RbCrTe2 (space group R3m) by r2SCAN meta-GGA -> highest zone-centre vibration of the computed cell 223.0 cm⁻¹, largest spin moment on one atom 3.393 μB